DFT results

| crystal | space group | system | method | surface energy [J/m2] |
|---|---|---|---|---|
| Mo8BrF47 | I4mm | (110) surface | r2SCAN+rVV10 | 0.0 |
| NiAs-type TiSb (10-10) surface | No. 194 | - | r²SCAN | 1.1 |
| Mg3Rh2Cd3 | R3m | (01-15) surface | r²SCAN | 1.0 |
| Ti5Nb2Mo5 | C2/m | (51-1) surface | r²SCAN | 2.4 |
| C6O3N6 (21-30) surface | No. 176 | - | r2SCAN+rVV10 | 0.1 |
| NiTeO4 (11-1) surface | No. 14 | - | r2SCAN+U+rVV10 | 1.3 |
| Ni7PdSi8 (01-1) surface | No. 2 | spin-unpolarized | r²SCAN | 1.8 |
| Hf3ZrO (201) surface | No. 8 | - | r²SCAN | 2.0 |
| Cu8InSn3S12 (001) surface | No. 1 | - | r²SCAN | 0.4 |
| CaGa5 (11-21) surface | No. 191 | - | r2SCAN+rVV10 | 0.6 |
| NaTi2O4 | Pnma | (101) surface | r²SCAN | 1.1 |
| RuNbO4 (310) surface | No. 65 | - | r2SCAN+rVV10 | 1.4 |